| Compound | System | Theory | Remark | Result |
|---|---|---|---|---|
| amorphous HfO2 with 6.7 F per nm² | F atom (bonded to C; one of 6 alike) of intact adsorbed hexafluoroacetylacetone (enol), coverage 0.84 per nm² | r2SCAN ΔSCF on r2SCAN+rVV10 geometries | its lab check passed, but had no case like this; one small patch, and a learned potential made the glass; the surface is metastable, as it has a lower form; a bond of the surface opens | F 1s binding energy (referenced to the vacuum level of the adsorbate-free surface, calibrated to one measured line) 693.58 eV |
| a 5-atom Sb cluster on monolayer 1T-SnS2 | unreacted with the surface | r2SCAN+rVV10 | this method missed its lab check | ΔE(upright or heaped − flat-lying) -1.40 eV |
| reaction Al(Me-amd)Cl2* → Al(Me-amd)Cl* + Cl* on Al/Cu-terminated θ-CuAl2(101) | Me-amd: N,N'-dimethylacetamidinate | RPBE//rev-vdW-DF2 | this method puts whole depositions too far uphill | reaction energy for separately adsorbed reactants and products 0.00 eV |
| hydroxylated α-cristobalite SiO<sub>2</sub>(101) (single silanols, 4.9 OH/nm²) | band of the N-N stretch of NH2 bonded to Hf and N (mixed with the wag of NH2 bonded to Hf and N; one mode per cell) at the reacting site after the step O-HfCl3* + N2H4 → O-HfCl2(NHNH2)* + HCl (earlier: HfCl4 binds at O-H and loses Cl as HCl), supercell cross-section 1.6 nm² | rev-vdW-DF2 | not checked against measurements; the product may have lower forms | infrared band strength per cell for out-of-plane polarisation 0.2 km/mol |